We ran r2SCAN+rVV10 with HSE06 band edges on aluminum replacing tin (Al_Sn) in stannic iodate (Sn(IO₃)₄) (P1̄, No. 2) and found that its zero-phonon line for electron capture in charge state 0 is 3.36 eV, its structural relaxation energy after a defect of charge 0 captures an electron is 1.27 eV, its avg. phonon energy (e⁻ capture at q = 0) is 51 meV, its HR factor S, lower limit (e⁻ capture, charge state 0) is 25.0, its classical barrier for electron capture by multiphonon emission at a center of charge 0 is 0.87 eV and its peak emission energy Eem for electron capture at charge 0 (if radiative) is 2.09 eV.
When Ir on Ga's site in BiGaIr2S6 (P21/m) is calculated with r2SCAN with HSE06 band edges (remark: further charges may be stable), the ZPL energy for hole capture by the -2 charge state is 1.05 eV, the lattice reorganization energy λ (h⁺ capture, initial q = -2) is 0.28 eV, the average vibrational quantum for hole capture by a center of charge -2 is 17 meV, the lower bound on the Huang–Rhys factor S for hole capture in charge state -2 is 16.8, the classical barrier for nonradiative hole capture in charge state -2 is 0.52 eV and the photoluminescence peak energy for radiative recombination of a valence-band hole with the defect in charge state -2 is 0.77 eV.
We ran r2SCAN+rVV10 with HSE06 band edges on rhodium replacing molybdenum (Rh_Mo) in molybdenite (molybdenum(IV) sulfide) (P6₃/mmc, No. 194) and found that its ZPL energy for hole capture by the -1 charge state is 0.77 eV, its lattice reorganization energy λ (h⁺ capture, initial q = -1) is 0.14 eV, its average vibrational quantum for hole capture by a center of charge -1 is 23 meV, its lower bound on the Huang–Rhys factor S for hole capture in charge state -1 is 6.1, its classical barrier for nonradiative hole capture in charge state -1 is 0.72 eV and its photoluminescence peak energy for radiative recombination of a valence-band hole with the defect in charge state -1 is 0.63 eV.
When F on O's site in Bi2P4O13 (C2/c) (site 8f at 0.11 0.49 0.39) is calculated with r2SCAN with HSE06 band edges (remark: further charges may be stable), the ZPL energy for hole capture by the -1 charge state is 3.66 eV and the lattice reorganization energy λ (h⁺ capture, initial q = -1) is 2.86 eV.